Calculated properties

B2GP-PLYP-D3(BJ)//ωB97X-D3(BJ) run on gas-phase dissociative ionization e⁻ + GaMe(OSiMe3) → Ga(OSiMe3)⁺ + CH3 + 2 e⁻ (remark: not checked against measurements) finished: thermochemical threshold at 0 K = 9.56 eV
r2SCAN-D4//ωB97X-D3(BJ) run on gas-phase dissociative ionization e⁻ + Te(OH)(OiPr) → Te(OH)⁺ + OiPr + 2 e⁻ (remark: not checked against measurements) finished: thermochemical threshold at 0 K = 10.83 eV
PBE0-D3(BJ)//ωB97X-D3(BJ) run on gas-phase ion-pair formation e⁻ + AlH(iBu) → Al(iBu)⁺ + H⁻ + e⁻ (remark: not checked against measurements) finished: thermochemical threshold at 0 K = 8.52 eV
PBE0-D3(BJ)//ωB97X-D3(BJ) run on gas-phase dissociative electron attachment e⁻ + GaMe(NH2) → Ga(NH2) + CH3⁻ (remark: not checked against measurements) finished: thermochemical threshold at 0 K = 1.22 eV
B2GP-PLYP-D3(BJ)//ωB97X-D3(BJ) run on gas-phase dissociative electron attachment e⁻ + SeH(NMe2) → Se(NMe2) + H⁻ (remark: not checked against measurements) finished: thermochemical threshold at 0 K = 2.11 eV
B2GP-PLYP-D3(BJ)//ωB97X-D3(BJ) run on gas-phase dissociative ionization e⁻ + Y(OMe)2 → Y(OMe)⁺ + OCH3 + 2 e⁻ (remark: not checked against measurements) finished: thermochemical threshold at 0 K = 10.37 eV
r2SCAN-D4//ωB97X-D3(BJ) run on gas-phase dissociative electron attachment e⁻ + ZrCp → Zr + Cp⁻ (remark: not checked against measurements; a ground state's spin is unsure; an atom's spin-orbit lowering may be too small) finished: thermochemical threshold at 0 K = 2.60 eV
r2SCAN-D4//ωB97X-D3(BJ) run on gas-phase dissociative ionization e⁻ + LaH(NHMe)2 → La(NHMe)2⁺ (rearranged) + H + 2 e⁻ (remark: not checked against measurements) finished: thermochemical threshold at 0 K = 7.44 eV
ωB97M-V//ωB97X-D3(BJ) run on reaction RhH(PF3)3(g) + e⁻ → RhH(PF3)2(g) + PF3⁺(g) + 2e⁻ (remark: not checked against measurements) finished: thermochemical threshold at 0 K = 13.06 eV
r2SCAN-D4//ωB97X-D3(BJ) run on gas-phase dissociative ionization e⁻ + AlMe(tBu) → Al(tBu) + CH3⁺ + 2 e⁻ (remark: not checked against measurements) finished: thermochemical threshold at 0 K = 12.18 eV
PBE0-D3(BJ)//ωB97X-D3(BJ) run on polar dissociation of an isolated WF5(NH2) molecule to WF5⁺ and NH2⁻ by electron impact (remark: not checked against measurements) finished: thermochemical threshold at 0 K = 11.79 eV
PBE0-D3(BJ)//ωB97X-D3(BJ) run on the gas-phase dissociative electron attachment e⁻ + CF3Br → CF2Br + F⁻ (remark: not checked against measurements) finished: thermochemical threshold at 0 K = 1.83 eV
ωB97M-V//ωB97X-D3(BJ) run on the gas-phase dissociative electron attachment e⁻ + Mo(allyl)2 → Mo(allyl) + allyl⁻ (remark: not checked against measurements; a ground state's spin is unsure) finished: thermochemical threshold at 0 K = 2.67 eV
PBE0-D3(BJ)//ωB97X-D3(BJ) run on gas-phase ion-pair formation e⁻ + Zn(OH)(iPr-amd) → Zn(OH)⁻ + iPr-amd⁺ (rearranged) + e⁻, iPr-amd: N,N'-diisopropylacetamidinato (remark: not checked against measurements) finished: thermochemical threshold at 0 K = 7.71 eV
B2GP-PLYP-D3(BJ)//ωB97X-D3(BJ) run on C2F5⁺ formation from an isolated C4F10 molecule (e⁻ + C4F10 → C2F5 + C2F5⁺ + 2e⁻), parent molecule: decafluorobutane (remark: this method's mean absolute error is over its lab check's limit) finished: thermochemical threshold at 0 K = 12.88 eV
r2SCAN-D4//ωB97X-D3(BJ) run on the gas-phase dissociative electron attachment e⁻ + TeH(NHMe) → Te(NHMe) + H⁻ (remark: not checked against measurements) finished: thermochemical threshold at 0 K = 1.78 eV
PBE0-D3(BJ)//ωB97X-D3(BJ) run on gas-phase ion-pair formation e⁻ + SiMe3I → SiMe2I⁺ + CH3⁻ + e⁻ (remark: not checked against measurements) finished: thermochemical threshold at 0 K = 10.47 eV
r2SCAN-D4//ωB97X-D3(BJ) run on gas-phase ion-pair formation e⁻ + GaMeI → GaI⁺ + CH3⁻ + e⁻ (remark: not checked against measurements) finished: thermochemical threshold at 0 K = 10.13 eV
B2GP-PLYP-D3(BJ)//ωB97X-D3(BJ) run on ion-pair production in the gas phase (e + CHBr3 → CBr3⁺ + H⁻ + e) (remark: not checked against measurements) finished: thermochemical threshold at 0 K = 11.11 eV
CCSD(T)//ωB97X-D3(BJ) run on the gas-phase dissociative ionization e⁻ + InMe(NH2)2 → In(NH2)2⁺ + CH3 + 2 e⁻ (remark: not checked against measurements) finished: thermochemical threshold at 0 K = 9.44 eV
B2GP-PLYP-D3(BJ)//ωB97X-D3(BJ) run on gas-phase dissociative ionization e⁻ + AlCl(NEtMe) → Al(NEtMe)⁺ + Cl + 2 e⁻ (remark: not checked against measurements) finished: thermochemical threshold at 0 K = 11.03 eV
B2GP-PLYP-D3(BJ)//ωB97X-D3(BJ) run on the gas-phase dissociative electron attachment e⁻ + SbH2Cl → SbH2⁻ + Cl (remark: not checked against measurements) finished: thermochemical threshold at 0 K = 1.92 eV
PBE0-D3(BJ)//ωB97X-D3(BJ) run on dissociative electron ionisation of an isolated RhOI2 molecule giving neutral RhI2, O⁺ and 2 outgoing electrons (remark: not checked against measurements; a ground state's spin is unsure) finished: thermochemical threshold at 0 K = 17.36 eV
ωB97M-V//ωB97X-D3(BJ) run on gas-phase dissociative ionization e⁻ + Ga(acac)2 → Ga(acac) + acac⁺ (rearranged) + 2 e⁻, acac: acetylacetonato (remark: not checked against measurements) finished: thermochemical threshold at 0 K = 10.08 eV
B2GP-PLYP-D3(BJ)//ωB97X-D3(BJ) run on electron-impact cracking of AlFI2 gas to AlI2⁺ + F + 2e⁻ (remark: not checked against measurements) finished: thermochemical threshold at 0 K = 13.50 eV
ωB97M-V//ωB97X-D3(BJ) run on dissociative electron ionisation of an isolated CH2I molecule giving neutral CHI, H⁺ and 2 outgoing electrons (remark: not checked against measurements; a ground state's spin is unsure) finished: thermochemical threshold at 0 K = 17.87 eV
ωB97M-V//ωB97X-D3(BJ) run on gas-phase dissociative ionization e⁻ + InMe2(tBu) → InMe2 + tBu⁺ + 2 e⁻ (remark: not checked against measurements) finished: thermochemical threshold at 0 K = 8.82 eV
r2SCAN-D4//ωB97X-D3(BJ) run on gas-phase ion-pair formation e⁻ + α-terpinene → C7H9⁻ (SMILES CC1=CC=[C]CC1) + iPr⁺ + e⁻, parent molecule: 1-isopropyl-4-methyl-1,3-cyclohexadiene (remark: not checked against measurements) finished: thermochemical threshold at 0 K = 10.50 eV
B2GP-PLYP-D3(BJ)//ωB97X-D3(BJ) run on gas-phase dissociative electron attachment e⁻ + W(NtBu)(NMe2)2 → W(NtBu)(NMe2) + NMe2⁻ (remark: not checked against measurements; a ground state's spin is unsure) finished: thermochemical threshold at 0 K = 3.93 eV
r2SCAN-D4//ωB97X-D3(BJ) run on gas-phase dissociative electron attachment e⁻ + CH2=CMeCOOMe → CH3C(CH2)CO + OCH3⁻, parent molecule: methyl methacrylate (remark: not checked against measurements) finished: thermochemical threshold at 0 K = 2.57 eV
CCSD(T)//ωB97X-D3(BJ) run on gas-phase dissociative ionization e⁻ + CH2NMe2 → NMe2 + CH2⁺ + 2 e⁻, parent molecule: dimethylaminomethyl radical (remark: not checked against measurements) finished: thermochemical threshold at 0 K = 14.42 eV
PBE0-D3(BJ)//ωB97X-D3(BJ) run on reaction GeH(CF3)(g) + e⁻ → Ge(CF3)(g) + H⁻(g) (remark: not checked against measurements) finished: thermochemical threshold at 0 K = 2.23 eV